{"formula": "Y-Co compound YCo6", "sg": "P4_2/mnm", "xc": "r2SCAN meta-GGA", "volume [Å³/atom]": 13.3}
{"formula": "NbRuSi (niobium ruthenium silicide)", "sg": "Ima2", "xc": "r2SCAN meta-GGA", "volume [Å³/atom]": 14.6}
{"formula": "Fe2CoPdN", "sg": "P4/mmm", "xc": "r2SCAN meta-GGA", "volume [Å³/atom]": 11.2}
{"formula": "Mn2Ni4GaGe", "sg": "R-3m", "xc": "r2SCAN meta-GGA", "volume [Å³/atom]": 12.0}
{"formula": "Ba2VO(AsO4)2", "sg": "P2_1", "xc": "r²SCAN+U", "volume [Å³/atom]": 15.1}
{"formula": "In2Nb3S6", "sg": "R32", "xc": "r²SCAN+rVV10", "volume [Å³/atom]": 21.5}
{"formula": "KBaBi", "sg": "P-62m", "xc": "r²SCAN+rVV10", "volume [Å³/atom]": 42.0}
{"formula": "KGaCr2O8 (potassium gallium chromium oxide)", "sg": "C2/m", "xc": "r2SCAN meta-GGA", "volume [Å³/atom]": 14.8}